Calculated properties

Compound, Space group, Method, Remark, Result, measured
KYbW2O8, C2/c, r²SCAN+D4, with HSE06's ε∞, highest phonon at Γ with LO-TO splitting 951 cm⁻¹, -
Ag2WO4, Pnn2, B3LYP, -, highest phonon at Γ with LO-TO splitting 904 cm⁻¹, -
LiNiPO4, Pnma, r²SCAN+D3, with HSE06's ε∞, highest phonon at Γ with LO-TO splitting 1185 cm⁻¹, -
9R-BaRuO3, R-3m, PBE+D3, "the same as without the splitting, since it is a metal in PBE+D3", highest phonon at Γ with LO-TO splitting 632 cm⁻¹, -
ZnAl2O4 spinel, Fd-3m, PBE0, -, highest phonon at Γ with LO-TO splitting 838 cm⁻¹, -
cubic BaF2, Fm-3m, HSEsol, -, highest phonon at Γ with LO-TO splitting 347 cm⁻¹; LO phonon at Γ 347 cm⁻¹, "zone-centre LO phonon = 331 cm⁻¹ (fluorite, 298 K)"
orthorhombic NdGaO3, -, PBE, -, highest phonon at Γ with LO-TO splitting 632 cm⁻¹, -
LiH, Fm-3m, HSE06, -, highest phonon at Γ with LO-TO splitting 1128 cm⁻¹; LO phonon at Γ 1128 cm⁻¹, "zone-centre LO phonon = 1120 cm⁻¹ (natural Li, infrared reflectivity)"
Cs2AgBiBr6, Fm-3m, HSE06+D3, -, highest phonon at Γ with LO-TO splitting 187 cm⁻¹, -
InTe, Fm-3m, B3LYP, "the same as without the splitting, since it is a metal in B3LYP", highest phonon at Γ with LO-TO splitting 56.2 cm⁻¹, -
spinel ZnGa2O4, -, HSEsol, -, highest phonon at Γ with LO-TO splitting 732 cm⁻¹, -
chalcostibite CuSbS2, Pnma, revPBE, -, highest phonon at Γ with LO-TO splitting 318 cm⁻¹, -
wurtzite CdS, -, r²SCAN+D4, -, highest phonon at Γ with LO-TO splitting 300 cm⁻¹, zone-centre LO phonon = 305 cm⁻¹
calomel (HgCl), -, r²SCAN+rVV10, -, highest phonon at Γ with LO-TO splitting 276 cm⁻¹, -
WTe2, Pmn21, rev-vdW-DF2, "the same as without the splitting, since it is a metal in rev-vdW-DF2", highest phonon at Γ with LO-TO splitting 231 cm⁻¹, -
orthorhombic YFeO3, Pnma, HSE06+D3, -, highest phonon at Γ with LO-TO splitting 686 cm⁻¹, -